Calculated properties

Within r2SCAN-D4//ωB97X-D3(BJ), gaseous GeCl4 (name: germanium tetrachloride) (remark: this method's mean absolute error is over its lab check's limit) is found to have an IE_v of 11.19 eV.
the Σ9(114)[1$\bar{1}$0] symmetric tilt GB in fcc Au was studied in r2SCAN + Landauer transport (remark: this method missed its lab check; a lower structure may exist; may depend on the cell's size), where its ASR (area-specific resistance) equals 0.140 fΩ m², its mean electron reflection probability equals 10.9 % and its areal Landauer conductance equals 0.7830 ×10¹⁵ S/m².